First-principles data

| crystal | space group | system | functional | remark | surface energy γ [J/m²] |
|---|---|---|---|---|---|
| ScCu2GaO4 | P-3m1 | (11-20) surface, 4.6 Å film | DFT (LDA) | doubtful: it includes the strain energy of another functional's geometry | 1.30 |